Simulation summary

When the Zn vacancy next to the Zn vacancy in zinc blende ZnSe (charge-state-specific ground-state geometry) is calculated with DD-r2SCAN (remark: the pair may not be bound; not checked against measurements), the E(3-/4-) - E_VBM is 2.42 eV, the linear pressure coefficient of ε(-3/-4) − E_VBM is 21 meV/GPa and the d[EC − ε(-3/-4)]/dP is 49 meV/GPa.
When a shorted capacitor of polar (Pca21) Hf0.5Zr0.5O2 (111) between Ru(0001) electrodes (6 cation planes thick, ordered alloy, hcp Ru strained to fit the film, abrupt single-domain model, polarization counted from cubic fluorite, with Zr in place of all the outermost cations at its top interface, at the bottom electrode) is calculated with RPBE on r2SCAN+rVV10 geometries (remark: the same calculation in r2SCAN+rVV10 missed its lab check; includes any change in the interface's bonding), the ΔΦB for electrons (P away from electrode − P toward electrode) is -0.18 eV.
We ran HSE06-D3(BJ)//r2SCAN+rVV10 on the reaction Ga-O-H* + Sn(NMe2)4 → Ga-O-Sn(NMe2)3* + HNMe2 (next cycle's ligand exchange; following O-H* + GaMe3 → O-GaMe2* + CH4 and then O-GaMe2* + H2O → O-GaMe(OH)* + CH4 and then O-GaMe(OH)* + H2O → O-Ga(OH)2* + CH4; the grafted Ga is bonded to one O and one OH of the surface) on OH-terminated α-cristobalite SiO₂(101) with 4.9 OH nm⁻² as single silanols (computational cell spanning 1.63 nm^2) (remark: the starting surface has a lower form) and found that its calculated thin-slab band gap with surface states for the starting surface is 7.13 eV, its highest occupied level of the slab relative to the vacuum level before the reaction is -8.66 eV, its lowest unoccupied eigenvalue of the slab prior to the step (E_vac = 0) is -1.53 eV, its calculated band gap Eg of the thin slab with surface states at the transition-state geometry is 4.36 eV, its calculated energy gap of the reacted thin slab including surface states once any gaseous product has left is 4.33 eV and its ε_HOMO of the product slab relative to the vacuum level after removal of any volatile product is -6.10 eV.
We ran PBEsol ΔSCF on r2SCAN+rVV10 geometries on a surface Ta atom (bonded to 5 N, and to C of the adsorbate; 0.5 Å below the adsorbate-free surface's top heavy atom; one of 4 alike) beside intact adsorbed MgCp2 on bare cubic TaN(100), distorted (coverage 0.65 per nm²) (remark: its lab check passed, but had no case like this; the thin slab distorts; the surface is metastable, as it has a lower form; partly dissociated, with a bond stretched by over 18%; the slab is probably too thin, so it may be 0.4 eV off) and found that its Ta 4f7/2 relative binding energy (substrate line set to zero) is -0.36 eV.
We ran DFT (r2SCAN) on an In atom (bonded to 6 O; 2.95 Å from the defect) at interstitial H (charge +1; as a hydroxyl; nearest metals Ga at 2.4 Å, In at 2.6 Å, In at 2.7 Å, In at 2.9 Å and Ga at 3.1 Å) in a-InGaO (In:Ga = 1:2) (remark: not checked against measurements; a learned potential made the glass; without the cell's charged background, about 0.2 eV higher per unit of positive charge; with the core hole its sign may differ) and found that its In 1s binding energy shift in the initial-state approximation, relative to the In mean in the pristine film is 0.18 eV and its initial-state contribution to the In 1s binding energy shift, referenced to the same atom with no defect present is 0.18 eV.
When Mo(C₆H₆)₂ on the (321) surface of molybdenum precovered with 10.8 oxygen atoms per nm² (periodic surface cell of 1.67 square nanometres) is calculated with optB88-vdW//rev-vdW-DF2 (remark: the same calculation in rev-vdW-DF2 missed its lab check on clean surfaces; includes a transfer of charge that depends on the cell, and is probably overstated; an adsorbed state may be short-lived; it may split as it lands; an adsorbate's ring lies on the surface, and has nearly left its metal; it binds differently on the clean surface), the adsorption energy relative to that on the clean surface (positive = destabilized) is 3.31 eV.
When an O atom (neighbours Ga at 1.84 Å (which has 4 O), Zn at 1.94 Å (4 O), Zn at 2.20 Å (5 O), Zn at 2.40 Å (5 O); 3.26 Å from the defect) at an O vacancy (charge +2; the missing O was bonded to 2 In and 2 Zn; nearest metals Zn at 2.4 Å, In at 2.6 Å, Zn at 2.6 Å, In at 2.7 Å and In at 3.3 Å) in amorphous 5:1:3 indium-gallium-zinc oxide is calculated with HSE06 ΔSCF on r2SCAN geometries (remark: not checked against measurements; a learned potential made the glass; includes a lasting rearrangement of the glass; without the cell's charged background, about 0.2 eV higher per unit of positive charge), the O 1s core-level shift (CLS) from the mean O binding energy in the pristine film is -0.20 eV.
When an O atom (of a hydroxyl; neighbours Zn at 2.05 Å (which has 4 O), Zn at 2.08 Å (4 O), In at 2.48 Å (5 O); H at 0.968 Å; 0.97 Å from the defect) at an O vacancy holding two H (charge +2; as one H on metal and a hydroxyl; the missing O was bonded to 1 In, 1 Ga and 2 Zn; nearest metals Ga at 1.9 Å, Zn at 2.0 Å, In at 2.6 Å, Ga at 3.3 Å and Zn at 3.5 Å) in amorphous 1:1:4 indium-gallium-zinc oxide is calculated with HSE06 ΔSCF on r2SCAN geometries (remark: a learned potential made the glass; the structure isn't a minimum in HSE06; without the cell's charged background, about 0.2 eV higher per unit of positive charge), the O 1s core-level shift (CLS) from the mean O binding energy in the pristine film is 1.99 eV.
When the reaction Zn-O + H2 → Zn-H + H-O of one molecule with one Zn-O bond in amorphous Zn2SiO4 (at one 2.07 Å bond picked as typical, with the attacked Zn bonded to 5 O, and the leaving O to 1 Si and 3 Zn at angles of 96°, 117° and 121° to the bond) is calculated with PBE0-D3(BJ) on r2SCAN+rVV10 geometries (remark: a learned potential made the glass), the calculated Γ-point band gap of the cell before the molecule is introduced is 4.84 eV and the calculated reactant-state energy gap of the cell at the Gamma point (molecule alongside) is 4.91 eV.
When the reactant complex of the gas-phase abstraction Rh(MeCp)(chd) + Cl → Rh(cyclo[C(CH2)CHCHCHCH])(chd) + HCl (doublet; chd: 1,3-cyclohexadiene) is calculated with ωB97X-D3(BJ), the carbon–hydrogen distance for the bond that the reaction cleaves is 1.10 Å, the Mayer bond order for the carbon–hydrogen bond that undergoes cleavage in the reaction is 0.95, the r_Cl–H (bond formed during the reaction) is 3.48 Å and the Mayer bond order (MBO) of the Cl–H bond created during the reaction is 0.00.
When orthorhombic Pca2₁ ZrO₂ ((101) film, biaxial strain ε = -3%, uniform switching, tetragonal pathway) is calculated with DFT (PBEsol) (remark: not checked against measurements), the polarization reversal barrier is 26.7 meV per formula unit and the Psp (half the switching charge along c) is 61.2 μC/cm2.
When the band of the N-H stretch of weakly hydrogen-bonded NH bonded to two Si (the higher in wavenumber of 2 such; one mode per cell) at the reacting site before the step N-HfCl3* + NH3 → N-HfCl2(NH2)* + HCl (earlier: HfCl4 binds at N-H and loses Cl as HCl) on β-Si₃N₄(0001) functionalized with NH₂ at 6.0/nm² and NH at 6.0/nm² (slab model with a cell area of 1.5 nm²) is calculated with r2SCAN+rVV10 (remark: such values missed their lab check in r2SCAN+rVV10; rough for a hydrogen-bonded group), the anharmonic wavenumber ν̃_anh (Morse approximation) is 3328 cm-1.
We ran CCSD(T)//ωB97X-D3(BJ) on the gas-phase dissociative electron attachment e⁻ + AlCl2(Me-amd) → AlCl(Me-amd)⁻ + Cl (Me-amd: N,N'-dimethylacetamidinato) (remark: not checked against measurements) and found that its 0 K thermochemical threshold energy is 4.44 eV.
When N_O defect near the interface between amorphous SiO₂ and the amorphous InGaZnO₄ beneath it (a-InGaZnO₄ side, 6.5 Å from interface 1, local coordination 1 Ga + 1 In + 1 Zn) is calculated with hybrid DFT (HSE06) (remark: one site in one model; a metastable level; the glass itself may hold the carrier; this method missed its lab check), the thermodynamic transition level ε(0/-1) relative to the valence band maximum of amorphous InGaZnO₄ is 1.78 eV, the trap level (0/-1) below EC of a-InGaZnO₄ is 0.84 eV, the thermodynamic transition level ε(0/-1) relative to the valence band maximum of amorphous SiO₂ is 2.14 eV and the trap level (0/-1) below EC of a-SiO₂ is 5.33 eV.
We ran G0W0@ωB97X-D3(BJ)//ωB97X-D3(BJ) on gaseous Se(iPr)2 (name: diisopropylselenium) and found that its binding energy of occupied level 1 counted down from the HOMO, degenerate levels counted once is 8.0 eV, its binding energy of occupied level 2 counted down from the HOMO, degenerate levels counted once is 10.2 eV, its binding energy of occupied level 3 counted down from the HOMO, degenerate levels counted once is 10.8 eV, its binding energy of occupied level 4 counted down from the HOMO, degenerate levels counted once is 12.5 eV, its binding energy of occupied level 5 counted down from the HOMO, degenerate levels counted once is 12.6 eV and its binding energy of occupied level 6 counted down from the HOMO, degenerate levels counted once is 13.9 eV.
When a Zn atom (bonded to 4 O at 1.93 to 2.01 Å) in a-InZnO (In:Zn = 1:2) (no defects, quench #4) is calculated with LAK on r2SCAN geometries (remark: such values missed their lab check; a learned potential made the glass), the nuclear quadrupole coupling constant C_Q of ⁶⁷Zn is -18.2 MHz.
When Rh at the Sc position in C-type scandia (at the 8a Wyckoff position with 6 O nearest neighbours, average distance 2.12 Å) is calculated with r2SCAN with HSE06 band edges (remark: less sure for a partly filled d or f shell; the carriers may be the host's own; a charge may not be stable; the host's gap may be too narrow), the E(3+/2+) - E_VBM is 0.49 eV and the E_CBM - E(3+/2+) is 5.20 eV.
We ran HSE06 on r2SCAN geometries on a Ga atom (bonded to 4 O; 3.93 Å from the defect) at interstitial H (charge -1; as a hydroxyl; nearest metals Ga at 2.5 Å, Ga at 2.8 Å, Ga at 2.8 Å, Ga at 2.8 Å and Zn at 3.2 Å) in amorphous Ga-Zn oxide (Ga:Zn = 5:1) (remark: such values missed their lab check; a learned potential made the glass; metals trap two of the electrons) and found that its ⁷¹Ga quadrupolar coupling constant C_Q is 17.3 MHz.
When NH₃ on the Ru(101̄5) surface at a trimethylenemethane precoverage of 2.2 nm⁻² (1.35 nm² cell, tmm: trimethylenemethane) is calculated with r2SCAN+rVV10//rev-vdW-DF2 (remark: the same calculation in rev-vdW-DF2 missed its lab check on clean surfaces; the layer rearranges into a lower form than its reference; the layer has a lower arrangement that the search missed; the search may have missed a lower arrangement of the layer), the adsorption energy E_ads (negative = bound) is -1.17 eV and the adsorption energy relative to that on the clean surface (positive = destabilized) is 0.31 eV.
When an O atom (bonded to 2 Ga and 1 Zn; 2.81 Å from the defect) at an O vacancy holding two H (charge 0; as two H on metals; the missing O was bonded to 1 In and 2 Ga; nearest metals Ga at 2.0 Å, In at 2.1 Å, Ga at 2.5 Å, In at 3.0 Å and Ga at 3.4 Å) in amorphous 2:3:1 indium-gallium-zinc oxide is calculated with LAK on r2SCAN geometries (remark: such values missed their lab check; a learned potential made the glass), the oxygen-17 quadrupolar coupling C_Q is 5.42 MHz.
We ran rev-vdW-DF2 on atomic N adsorbed on Al-terminated D023-ZrAl3(110) and found that its net charge of the adsorbed species by Bader analysis is -2.15 e, its work function shift on adsorption at 1 adsorbate per 1.47 nm² is 0.01 eV and its maximum harmonic vibrational wavenumber of the adsorbate is 850 cm-1.
We ran G0W0@ωB97X-D3(BJ)//ωB97X-D3(BJ) on gaseous RuCl(CO)3 (name: tricarbonylchlororuthenium) (remark: not checked against measurements) and found that its binding energy of occupied level 1 counted down from the HOMO, degenerate levels counted once is 9.2 eV, its binding energy of occupied level 2 counted down from the HOMO, degenerate levels counted once is 9.5 eV, its binding energy of occupied level 3 counted down from the HOMO, degenerate levels counted once is 9.6 eV, its binding energy of occupied level 4 counted down from the HOMO, degenerate levels counted once is 9.9 eV, its binding energy of occupied level 5 counted down from the HOMO, degenerate levels counted once is 9.9 eV and its binding energy of occupied level 6 counted down from the HOMO, degenerate levels counted once is 10.4 eV.
We ran optB88-vdW//rev-vdW-DF2 on the reaction Cu(P(CH3)3)(acac)* + H* → Cu(P(CH3)3)* + Hacac* on Al/Cu-terminated θ-CuAl2(101) (Hacac: acetylacetone (enol), acac: acetylacetonate) (remark: the same calculation in rev-vdW-DF2 missed its lab check; only an estimate, as no saddle converged) and found that its ETS − EIS, with the reactants adsorbed separately as the initial state is 0.87 eV.
When Co at the Y position in bixbyite yttria (charge +2, spin 3, on the Y site with 6 O at a mean 2.28 Å, about C1 symmetry, nucleus: O with 1 Co at 1.84 Å and 3 Y at 2.45 to 2.64 Å, 1.84 Å from the atom with the most spin) is calculated with hybrid DFT (HSE06) (remark: a lower, rearranged state exists), the ¹⁷O A-tensor eigenvalue of smallest magnitude is -9.23 MHz, the intermediate-magnitude principal value of the ¹⁷O hyperfine tensor is -14.8 MHz, the principal component of A(¹⁷O) with the largest absolute value is -18.4 MHz and the core-polarisation term of the isotropic ¹⁷O HFCC is 11.6 MHz.
We ran r2SCAN+rVV10 on Co at the Al position in tetragonal ordered Ga₀.₅Al₀.₅Sb in P4̄m2 (ordered alloy) and found that its Co–Sb nearest-neighbour bond length for charge 0 is 2.51 Å, its Δr(Co) from the lattice site, q = 0 is 0.03 Å, its Co–Sb nearest-neighbour bond length for charge -1 is 2.53 Å and its Δr(Co) from the lattice site, q = -1 is 0.02 Å.
We ran hybrid DFT (HSE06) on Mo at the Ti position in tetragonal STO in I4/mcm (charge -1, spin 3/2, about C4h symmetry, nucleus: O with 1 Ti at 1.88 Å, 1 Mo at 2.02 Å and 4 Sr at 2.78 to 2.80 Å, 2.02 Å from the atom with the most spin, mean of 6 alike) (remark: some of the distortion may be the host's own) and found that its ¹⁷O A-tensor eigenvalue of smallest magnitude is 2.77 MHz, its intermediate-magnitude principal value of the ¹⁷O hyperfine tensor is 2.83 MHz, its principal component of A(¹⁷O) with the largest absolute value is 4.22 MHz and its core-polarisation term of the isotropic ¹⁷O HFCC is -0.03 MHz.
When the reaction Si2H6(g) → Si2H5* + H* (dissociative adsorption; Si2H5 goes to the Ge atom and H to the Si atom) at the two atoms of one dimer (bare Si and bare Ge) on clean Si₀.₅Ge₀.₅(001)-(2×1) strained to Si (−2.0%) (2.36 nm² simulation cell) is calculated with transition-state theory on HSE06-D3(BJ)//r2SCAN+rVV10 (remark: r2SCAN+rVV10 missed its lab check on barriers; one random arrangement of the alloy), the log10(k/s⁻¹) from the adsorbed state at 1000 °C is 10.2.
We ran G0W0@ωB97X-D3(BJ)//ωB97X-D3(BJ) on gaseous BMe(NEtMe) (name: (ethylmethylamido)(methyl)boron) (remark: not checked against measurements) and found that its binding energy of occupied level 7 counted down from the HOMO, degenerate levels counted once is 14.0 eV, its binding energy of occupied level 8 counted down from the HOMO, degenerate levels counted once is 14.3 eV, its binding energy of occupied level 9 counted down from the HOMO, degenerate levels counted once is 14.9 eV, its binding energy of occupied level 10 counted down from the HOMO, degenerate levels counted once is 15.3 eV, its binding energy of occupied level 11 counted down from the HOMO, degenerate levels counted once is 16.1 eV and its binding energy of occupied level 12 counted down from the HOMO, degenerate levels counted once is 17.2 eV.
When monolayer PtSe2 on a polar monolayer of α-In2Se3-type In2Te3 (2×2 on √3×√3 cells, rotated by 30°, the polar layer strained to fit, the polar layer's dipole away from PtSe2, which lies on its sixfold side) is calculated with rev-vdW-DF2 (remark: not checked against measurements; sensitive to the choice of valence shells), the interlayer binding energy is 15.56 meV Å⁻² and the interlayer distance between facing atomic planes is 3.310 Å.
When F on O's site next to Ti on Hf's site in HfSiO4 in I41/amd (charge +1, atom: Ti with 7 O at 1.94 to 2.27 Å, part of the defect) is calculated with DFT (r2SCAN), the ground-state Bader charge of Ti is 2.40 e.
We ran r2SCAN+rVV10 on initially bare Ag(100), after adsorbing 24.1 O per nm² (1.33 nm² cell) (remark: a rebuilt layer, which a real surface needn't reach; from a provisional projection; the slab may be too thin) and found that its ICOHP_avg before modification (unbroken backbonds to Ag neighbors, lifted surface Ag coordinated to 2 added O) is -0.64 eV and its average back-bond ICOHP after modification (intact bonds to Ag only, lifted surface Ag coordinated to 2 added O) is -0.31 eV.
We ran B3LYP-D4/C-PCM on the fourth transition state in the aqueous cleavage of the Si-Si bond of SiF3-SiH(SiH3)2 (a cluster model of silicon) by OH⁻ (3 further explicit waters, etchant at 1 mol/L, associative path; at this point: H transfer) and found that its distance between the central Si and the leaving Si is 4.682 Å and its imaginary frequency (absolute value) is 646 cm-1.